{"compound": "alpha-PbO2-type SnO2", "space_group": "Pbcn", "system": "interstitial K", "method": "a hydrogen-like model (on r2SCAN's band mass)", "remark": "a hydrogen-like estimate", "donor CTL below the CB minimum [eV]": 0.02, "trap depth of the deepest defect level, relative to the nearest band edge [eV]": 0.02}